First-principles data

At the PBEsol+U level, HfZrV2S8 in P1, no. 1 shows a magnetic moment per atom of 0.2 μB/atom.
At the GGA-PBEsol level, Li substituting for Ag in CoAgCu2 in Pmm2 (25% Li) shows a near-Fermi-level density of states (DOS, window half-width ≈ 0.4 eV) of 0.804 states/eV per atom, a degree of spin polarisation around EF of -58.20 %, a M_tot per cell of 5.995 μ_B and a largest atomic spin magnetic moment of 1.511 μ_B.